Calculated properties

Q: What does r²SCAN-D4//ωB97X-D3(BJ) give for gaseous HOF (name: hypofluorous acid) (remark: not checked against measurements)?
A: The ionisation energy (vertical) is 12.61 eV, the adiabatic ionization energy is 12.35 eV, the adiabatic electron affinity EA_ad (anion fragments into a weakly bound complex) is 2.85 eV and the VDE of the anion (dissociated into weakly bound fragments) is 4.35 eV.

Q: What does rev-vdW-DF2 give for solid Sn(tBu)2(OAc)2 (P21/c molecular crystal with 4 formula units in the primitive unit cell)?
A: The mean Sn-O bond length is 2.163 Å, the mean Sn-C bond length is 2.214 Å, the closest intermolecular O···H contact is 2.43 Å, the closest intermolecular C···H contact is 2.89 Å and the closest intermolecular H···H contact is 2.33 Å.

Task: estimate the transition-state theory on HSE06-D3(BJ)//r²SCAN+rVV10 result for the reaction N-H* + MoCl5 → N-MoCl4* + HCl at a full inhibitor layer of benzotriazole (bound by benzotriazole + NH2* → C6H4N3* + NH3; 3.4 per nm²), less one molecule per cell, on amorphous Si3N4 with 4.3 NH2 and 4.3 NH per nm² (1.16 nm² cell, gas at 10 Pa) (remark: not checked against measurements; from a constrained structure, not a true saddle; its edge-sharing tetrahedra may be unusually reactive; one patch of a glass that a learned potential made; the products lie above the transition state; the slab has a lower form; with estimated vibrations).
Answer: Ea(from adsorbed state, 400 °C) in the Arrhenius rate law 0.49 eV, log10 of the rate constant from the adsorbed state in s⁻¹ at 400 °C 9.6 and log10 of the reactive sticking coefficient at 400 °C -0.1

Q: What does LAK on r²SCAN geometries give for an O atom (bonded to 1 In and 2 Ga; 3.83 Å from the defect) at interstitial H (charge +1; as a hydroxyl; nearest metals In at 2.6 Å, Zn at 2.6 Å, Ga at 2.7 Å, In at 2.8 Å and Zn at 2.8 Å) in amorphous InGaZnO4 of low density (5.24 g/cm³) (remark: such values missed their lab check; a learned potential made the glass)?
A: The ¹⁷O quadrupole coupling constant (C_Q) is 4.12 MHz.

Q: What does LAK on r²SCAN geometries give for a Ga atom (neighbours O at 1.83, 1.85, 1.87 and 1.88 Å; nearest metal Ga at 3.03 Å; 4.53 Å from the defect) at an O vacancy (charge +1; the missing O was bonded to 2 Ga and 1 Zn; nearest metals Ga at 1.7 Å, Ga at 1.8 Å, Zn at 2.2 Å, Zn at 3.0 Å and Ga at 3.0 Å) in amorphous Ga-Zn-O with Ga:Zn = 2:1 (remark: a learned potential made the glass; this form is never the stable one in HSE06)?
A: The l = 0 component of the spin population in the atom's PAW augmentation sphere is 0.003 electrons, the p-orbital spin population in the atom's PAW sphere is 0.003 electrons and the d spin density integrated over the atom's PAW sphere is 0.001 electrons.

Q: What does r²SCAN with HSE06 band edges give for substitutional germanium on the lead site (Ge(Pb)) in tetragonal lead titanate [No. 99] (remark: a charge may not be stable; the host's gap is unsure)?
A: The (+1/+2) thermodynamic transition level above the valence band edge is 0.90 eV, the (+1/+2) thermodynamic transition level below the conduction band edge is 2.16 eV, the (0/+1) thermodynamic transition level above the valence band edge is 0.94 eV and the (0/+1) thermodynamic transition level below the conduction band edge is 2.11 eV.

Q: What does HSE06 give for interstitial O in GeAsSe [Pnna] (remark: a lower state may be missing; a further charge may be stable; a charge may not be stable; this method missed its lab check)?
A: The highest stable charge state is 0.00 e and the lowest stable defect charge state is -2 e.

Q: What does r2SCAN give for cubic copper [No. 225] (stretched along [111] with all other stress components relaxed to a constant 2 GPa hydrostatic tension, stress and strain in excess of their hydrostatic values)?
A: The min. phonon freq. (10% tensile strain, small-supercell q-points, excl. Γ acoustic modes, imaginary if < 0) is 2.02 THz.

Task: estimate the r²SCAN+rVV10 result for Sc/F co-substituted rutile TiO2 (1 Ti-site Sc and 1 O-site F per 16 f.u.) (lowest-energy config. found, stress = 0, SG Cm) (remark: not checked against measurements).
Answer: average length of the bonds to titanium 1.952 Å, minimum bond length around Ti 1.800 Å, Ti effective coordination number 5.9, max. Ti displacement from ideal site 0.20 Å, average length of the bonds to scandium 2.054 Å and minimum bond length around Sc 2.028 Å

Task: estimate the RPBE on r²SCAN+rVV10 geometries result for 1T-HfSe2 monolayer, free-standing, with one top-side Se point vacancy and one Nb atom (remark: not checked against measurements; may not be converged).
Answer: Ea for penetration of the sheet from above, from the landing site 1.70 eV and bottom-to-top penetration barrier (Eb) from the as-landed adsorbed state 2.03 eV

Task: estimate the PBEsol on HSE06 geometries result for the mean line of the regular O atoms inside the amorphous SiO2 in a stack of SiO2/Si3N4 (remark: one small model of the interface).
Answer: atom-to-atom standard deviation σ of the O 1s chemical shift (initial state) 0.14 eV

Task: estimate the CCSD(T)//ωB97X-D3(BJ) result for gaseous CuO (name: copper monoxide) (remark: not checked against measurements).
Answer: ionisation energy (vertical) 9.33 eV, adiabatic electron affinity 1.81 eV and VDE of the anion 1.79 eV

Task: estimate the r²SCAN+rVV10 result for an O atom (in a molecule with no bond to the surface; bonded to C and Si; accepting an H bond from O; one of 2 alike) of intact adsorbed Si(nPr)(OMe)3 on amorphous SiO2 bearing 4.1 OH groups per square nanometer (0.69 nm⁻² coverage) (remark: one small patch, and a learned potential made the glass; the surface is metastable, as it has a lower form).
Answer: O–C bond length 1.43 Å, O–Si bond length 1.66 Å, H···A distance as acceptor A in O–H···A 1.68 Å and vertical distance above the highest heavy atom of the adsorbate-free surface 0.2 Å

Task: estimate the scalar-relativistic r²SCAN result for the K–Ba pair (neutral atoms, isolated) (energetically most favorable electronic state identified).
Answer: energy of the highest occupied orbital at an internuclear distance of 1.2 Å -2.99 eV, energy of the highest occupied orbital at an internuclear distance of 1.3 Å -2.74 eV, energy of the highest occupied orbital at an internuclear distance of 1.4 Å -2.55 eV, energy of the highest occupied orbital at an internuclear distance of 1.5 Å -2.51 eV, energy of the highest occupied orbital at an internuclear distance of 1.6 Å -2.21 eV and energy of the highest occupied orbital at an internuclear distance of 1.8 Å -1.99 eV

Task: estimate the HSE06 on r²SCAN geometries result for an O atom (neighbours Ga at 1.90 Å (which has 4 O), Ga at 1.91 Å (3 O), Zn at 2.05 Å (4 O), Zn at 2.30 Å (5 O); 2.41 Å from the defect) at an O vacancy (charge +1; the missing O was bonded to 2 Ga and 1 Zn; nearest metals Ga at 1.6 Å, Ga at 1.8 Å, Zn at 2.5 Å, Ga at 3.0 Å and Zn at 3.3 Å) in amorphous Ga-Zn-O with Ga:Zn = 1:1 (remark: not checked against measurements; a learned potential made the glass; this form is never the stable one in HSE06).
Answer: A_iso(¹⁷O) -75.6 MHz, ¹⁷O HFC tensor principal value of least magnitude -65.7 MHz, oxygen-17 principal hyperfine parameter A of intermediate magnitude -66.2 MHz and principal value of A(¹⁷O) with the largest magnitude -95.1 MHz

Task: estimate the transition-state theory on r²SCAN+rVV10 result for the reaction MoO2(acac)2 → C10H13MoO6* + H* (by C-H scission; MoO2(acac)2 = bis(acetylacetonato)dioxomolybdenum) at a full inhibitor layer of (dimethylamino)trimethylsilane (bound by SiMe3(NMe2) → SiC5H14N* + ½ H2; 2.0 per nm²) on Mo(110) (clean surface) (surface cell area 1.54 nm², p = 10 Pa) (remark: not checked against measurements; a higher saddle may lie on the way; an unconfirmed saddle; the inhibitors move aside, over an unknown barrier; with estimated vibrations).
Answer: Ea(from adsorbed state, 250 °C) in the Arrhenius rate law 0.46 eV, log10 of the first-order pre-exponential factor for reaction of the adsorbed species in s⁻¹ at 250 °C 13.1, log10 of the rate constant from the adsorbed state in s⁻¹ at 250 °C 8.7, lg(k_rev/s⁻¹), T = 250 °C -8.0 and log10 of the reactive sticking coefficient at 250 °C 0.0

Task: estimate the r²SCAN+rVV10 result for the (010) surface of θ (C2/m) Al2O3 (bare, lowest termination found) (remark: not checked against measurements).
Answer: surface energy 2.29 J/m²

Task: estimate the ωB97M-V//ωB97X-D3(BJ) result for dissociative electron attachment to gas-phase RhO(OH) forming OH⁻ and RhO (remark: not checked against measurements).
Answer: thermochemical threshold at 0 K 1.33 eV

Q: What does B3LYP-D4/C-PCM give for the second intermediate in the aqueous cleavage of the In-O bond of In(OH)2(H2O)-OIn(OH)2(H2O) (a cluster model of In2O3) by oxalic acid (3 further explicit waters, etchant at 1 mol/L, a path on which the metal first binds the new group; at this point: with the bond whole and a new group other than water on the metal)?
A: The d(In–O) for the bond to the leaving group is 2.189 Å.

Task: estimate the rev-vdW-DF2 result for the reaction Ni(tmeda)Cl2(g) + 5/6 Si3H8(g) → NiSi2(s) + tmeda(g) + 1/2 SiCl4(g) + 10/3 H2(g) (tmeda: tetramethylethylenediamine) (remark: this method missed its lab check, putting depositions too far uphill).
Answer: electronic energy change of the reaction, ΔE -2.50 eV, free energy of reaction, ΔGr, at 200 °C and a partial pressure of 1 bar for each gas -4.31 eV, free energy of reaction, ΔGr, at 300 °C and a partial pressure of 1 bar for each gas -4.63 eV and free energy of reaction, ΔGr, at 400 °C and a partial pressure of 1 bar for each gas -4.96 eV

Q: What does HSE06 give for interstitial hydrogen (H(i)) in cubic boron arsenide [No. 216] (q = -1) (remark: from a small supercell, whose images affect the defect strongly)?
A: The d(H–As) for the 4th–6th nearest As atoms is 2.49 Å and the k_stretch(H–As) for the 4th–6th nearest As is 0.7 eV/Å².

Task: estimate the ωB97M-V/SMD//B3LYP-D4 result for the aqueous cleavage of the Si-Cl bond of Si(OSiH3)2(OH)-Cl (a cluster model of SiO2 with leftover Cl) by F⁻ (with 3 extra explicit water molecules and 1 M etchant, via a direct route with no adduct, other than the lowest route identified) (remark: this method missed its lab check).
Answer: Δ‡G at 25 °C (greatest increase from the reactants or any preceding local minimum) 37.2 kJ mol⁻¹

Q: What does r²SCAN+rVV10//rev-vdW-DF2 give for monoclinic iridium(III) bromide [No. 12] (remark: not checked against measurements; has imaginary modes)?
A: The Gibbs energy of formation, harmonic approximation, 200 °C, Br2 pressure 1 bar, from solid Ir is -0.297 eV per atom, the Gibbs energy of formation, harmonic approximation, 300 °C, Br2 pressure 1 bar, from solid Ir is -0.234 eV per atom and the Gibbs energy of formation, harmonic approximation, 400 °C, Br2 pressure 1 bar, from solid Ir is -0.171 eV per atom.

Q: What does ωB97M-V//ωB97X-D3(BJ) give for gaseous ZrClBr (name: bromochlorozirconium) (remark: not a one-electron transition, so may not be a spectrum's first strong band)?
A: The ionisation energy (vertical) is 7.41 eV.